First-principles data

formula, symmetry, system, theory, remark, result
ZnS, F-43m, "in shear on (111) along [11-2], other stresses relaxed", r2SCAN, -, separation of the zinc–sulfur neighbours most extended by the load when sheared to 17.5% strain 2.358 Å; separation of the zinc–sulfur neighbours most extended by the load when sheared to 21% strain 2.365 Å; separation of the zinc–sulfur neighbours most extended by the load when sheared to 24.5% strain 2.372 Å; separation of the zinc–sulfur neighbours most extended by the load when sheared to 28% strain 2.380 Å; separation of the zinc–sulfur neighbours most extended by the load when sheared to 31.5% strain 2.388 Å; separation of the zinc–sulfur neighbours most extended by the load when sheared to 35% strain 2.398 Å
Ga-doped Al Σ5 (310)[001] symmetric tilt grain boundary (fcc), -, "substituting for Al 1.3 Å from the boundary plane, one solute atom per 1.01 nm²", r2SCAN, this method missed its lab check, "solute binding energy relative to a substitutional site in bulk Al, negative if bound -0.26 eV"
uncovered TiN(100) substrate, -, "one impact of a neutral 50 eV Ar atom, incident along the normal, on a line that passes 1.08 Å from N at the top and 1.12 Å from Ti 0.2 Å below the top, slab at 0 K, depths below the host's highest atom, negative above it", r2SCAN molecular dynamics, "one trajectory, not a mean", increase in potential energy at t = 361.9 fs 14.80 eV
single Ir atom adsorbed on Os(0001), -, -, r2SCAN+rVV10, this method missed its lab check on metal adatoms, ΔE_ads from the free atom (negative = exothermic) -6.550 eV